Crystal; Space group; Theory; Result
Y2AgInTe4; No. 160; HSE06; calculated band gap 0.78 eV
Ba3P; No. 162; r2SCAN+rVV10; "interlayer slip barrier per unit area 1.16 meV Å⁻²; barrier height for layer gliding (at the higher-barrier gap where there are two) 1.16 meV Å⁻²"